| Compound | Space group | System | Theory | Remark | Conduction-band effective mass [mₑ] |
|---|---|---|---|---|---|
| Pt3AlAgO8 | #160 | -2% (0001) biaxial strain | PBE | - | 0.98 |
| ordered In0.5Sc0.25Al0.25N | #8 | under uniaxial strain of +2% in the [100] direction | r2SCAN+rVV10 | - | 0.20 |
| sodium lutetium sulfide | #166 | [1-100]–[11-20] shear strain: +3.6% | r2SCAN | doubtful | 0.51 |
| Cu7NaO4 | #12 | - | PBE+D3(BJ) | - | 1.45 |
| ordered SnS1.25Se0.75 | #160 | under uniaxial strain of -2.25% in the [1-100] direction | PBEsol | - | 0.33 |
| SnCdTl2Te4 | #121 | - | MS2 | - | 0.19 |